DFT results

Compound	Space group	Case	Method	Remark	Result	experiment
Ag4NiPt5	P4/mmm	-	WC	-	heat of formation 0.02 eV per atom	-
ZnAg2GeSe3Te	Ama2	-	HSE06 hybrid DFT	-	calculated bandgap 0.00 eV	-
V5Si	Cmmm	-1% biaxial strain parallel to (001)	r2SCAN meta-GGA	-	density of states within about 0.2 eV of the Fermi energy 0.883 states/eV per atom; E_strained − E_unstrained 2.209 meV atom⁻¹; mean biaxial stress (tension positive) -2.318 GPa	-
Ti2WMoCo8	P3m1	+3.6% shear strain between [0001] and [1-100]	optPBE-vdW	-	magnetic moment 0.48 μ_B/atom	-
Au4Pt2Ca	I4/mmm	uniaxial strain ∥ [110]: -2.4%	HSE06 hybrid DFT	-	cell volume per atom 18.5 Å3/atom	-
Ag7Au	C2/m	on the lattice of Ag7Cu	DFT (PBEsol)	-	density of states within about 0.2 eV of the Fermi energy 0.237 states/eV per atom	-
MnC18N5H16O4	P-1	uniaxial strain ∥ [001]: +3%	HSE06 hybrid DFT	-	effective mass of electrons 2.56 m_0	-
Ba2Si3O8	P21	(001)-plane biaxial strain: +1.5%, cell clamped out of plane	HSEsol+SOC	-	calculated bandgap 6.07 eV	-
AgMg2F5	Cmcm	-	r2SCAN+D3(BJ)	-	calculated minimum vertical band gap 2.778 eV	-
ordered Cs1.5K1.5Sb	R-3m	-	r2SCAN meta-GGA	-	heat of formation -0.37 eV per atom	-
Pb2LaCsO6	P4/mmm	-	rSCAN	-	density of states within about 0.2 eV of the Fermi energy 0.214 states/eV per atom	-
FeCo	P-3m1	-	DFT (PBEsol)	-	lattice parameter a 3.953 Å; lattice parameter c 9.706 Å; mass density 8.709 g cm⁻³; avg. NN distance r_NN 2.398 Å	FeCo (phase not stated): density = 8031 kg/m³
ordered Hf0.25Ti0.75Se2	C2/m	P = 2 GPa	revTPSS	-	calculated bandgap 0.00 eV	-
YLiCs2I6	Fm-3m	uniaxial strain ∥ [110]: +1%	TASK	doubtful	effective mass of electrons 1.24 m_0	-
ordered Cd0.2Hg0.2Zn0.6S	R3m	-	HSE06 hybrid DFT	-	calculated minimum vertical band gap 1.783 eV	-
CuPt4Ir3	P4/mmm	at the lattice parameters of Co3Pt4Cu	optB88-vdW	-	density of states within about 0.2 eV of the Fermi energy 1.224 states/eV per atom	-